DFT results

Re6OsPt in P-6m2 | PBEsol | magnetic moment 0.00 μB per atom
MnFe2Co3 in P-3m1 | r²SCAN | magnetic moment 2.33 μB per atom
Ag2SiS3 in Cmc2_1 | r2SCAN+rVV10 | magnetic moment 0.00 μB per atom
Ra8Hg4Sn3Bi in Pmm2 | r²SCAN | magnetic moment 0.00 μB per atom
BaLaAlGeO6 in F-43m | HSE06 | magnetic moment 0.00 μB per atom
Tb4YN3 in R-3m | r²SCAN (remark: 4f moments left out) | magnetic moment 0.04 μB per atom
Zn3TiGe2N6 in Pna21 | HSE06 | magnetic moment 0.00 μB per atom
Ca3V2O8 (calcium orthovanadate) in P2_1/c | PBEsol | magnetic moment 0.00 μB per atom